{"formula": "CsIn(TeO3)BrCl", "sg": "P21/c", "xc": "r²SCAN", "κph,a (300 K, r2SCAN BTE) [W m-1 K-1]": 0.37, "lattice thermal conductivity along the b axis at 300 K (BTE, r2SCAN) [W m-1 K-1]": 0.57, "c-axis phonon thermal conductivity κph at T = 300 K (Boltzmann transport equation, r²SCAN meta-GGA) [W m-1 K-1]": 0.25, "κ-weighted median phonon MFP (r2SCAN, BTE, 300 K) [nm]": 3.6, "lattice contribution to the thermal conductivity at 300 K (directional average, single isotope per element, r2SCAN + BTE) [W m-1 K-1]": 0.40, "4-phonon to total scattering rate ratio for heat-carrying modes (phonon BTE, r2SCAN, 300 K) [%]": 20.2}
{"formula": "BiSe₆Ta₃", "sg": "P6₃/mcm, no. 193", "xc": "HSE", "remark": "without spin-orbit coupling", "theoretical Eg [eV]": 0.2}
{"formula": "Bi2O2(C2O4)", "sg": "I-42m", "xc": "HSE", "theoretical Eg [eV]": 3.7}
{"formula": "Si4C3", "sg": "I213", "xc": "r²SCANh", "theoretical smallest direct gap [eV]": 2.99, "ρ [g/cm3]": 2.98, "energy relative to the most stable decomposition products [meV atom⁻¹]": 341}
{"formula": "O₇Sr₂W₂", "sg": "C2/c, no. 15", "case": "temperature: 300", "xc": "r²SCAN+U", "remark": "without scattering by spins", "r2SCAN+U Boltzmann-transport lattice thermal conductivity κl along the highest-κ direction at 300 K [W m-1 K-1]": 2.05, "r2SCAN+U BTE mean phonon thermal conductivity at 300 K neglecting phonon-isotope scattering [W m-1 K-1]": 1.81, "κph,a (300 K, r2SCAN+U BTE) [W m-1 K-1]": 1.87, "lattice thermal conductivity along the b axis at 300 K (BTE, r2SCAN+U) [W m-1 K-1]": 1.51, "c-axis lattice thermal conductivity at 300 K from the Boltzmann transport equation with r2SCAN+U [W m-1 K-1]": 2.01}
{"formula": "AgS₂Ti", "sg": "P6₃/mmc, no. 194", "xc": "r²SCAN", "formation energy [eV/atom]": -1.1}
{"formula": "Mg₂O₃Ti", "sg": "P31m, no. 157", "xc": "HSE", "theoretical Eg [eV]": 0.6}
{"formula": "MgSb₄Zn₃", "sg": "Pc, no. 7", "xc": "HSE", "theoretical Eg [eV]": 0.8}
{"formula": "Hf₄N₅", "sg": "I4/m, no. 87", "case": "spin-orbit: if heavy", "xc": "the bands' velocities (r²SCAN, with PBEsol's spin-orbit correction)", "Drude plasma energy at the r2SCAN level, with any correction for the spin-orbit interaction [eV]": 3.71}
{"formula": "Na₄O₅W", "sg": "P-1, no. 2", "xc": "HSE", "theoretical smallest direct gap [eV]": 5.06}
{"formula": "B20 OsSi", "xc": "fully quasi-harmonic phonons in HSE06 (with r²SCAN's k-mesh correction)", "directionally averaged coefficient of linear thermal expansion at 300 K from HSE06 within the full quasiharmonic approximation [ppm/°C]": 4.1}
{"formula": "CrMoN₄", "sg": "Pmmn, no. 59", "case": "temperature: 300", "xc": "r²SCAN", "c-axis phonon thermal conductivity κph at T = 300 K (Boltzmann transport equation, r²SCAN meta-GGA) [W m-1 K-1]": 82.94, "lattice thermal conductivity enhancement on isotopic purification at 300 K (r2SCAN) [%]": 19.7}
{"formula": "As₆Ga₂Mn₆Na₃Te₂", "sg": "P-3m1, no. 164", "xc": "r²SCAN", "magnetization M [μ_B/atom]": 0.0}
{"formula": "Ba₅Bi₆O₁₈", "sg": "R-3, no. 148", "xc": "r²SCAN", "compression modulus [GPa]": 80}
{"formula": "BaYSbS4", "sg": "Pnma", "xc": "r²SCAN, on the structure from HSEsol, of the electrons alone, at long wavelengths", "n_r2SCAN": 2.698, "r2SCAN birefringence": 0.271}
{"formula": "In₂P₃RbZn", "sg": "Ama2, no. 40", "xc": "r²SCAN", "ρ [g/cm3]": 4.32, "energy relative to the most stable decomposition products [meV atom⁻¹]": 26, "atomization energy per atom [eV/atom]": 2.88}